DFT results

YAgS2 (#156) was studied in PBEsol, where its bulk modulus equals 73 GPa.
KSbTe2 (#15) was studied in PBEsol, where its bulk modulus equals 12 GPa.
Within PET-OMat-S+D3(BJ) (machine-learned potential), BeZn3S3Se (#160) is found to have a bulk modulus of 77 GPa.
Ga4Al2As5Sb (P3m1) was studied in PET-MAD-S 1.6 (machine-learned potential), where its bulk modulus equals 62 GPa.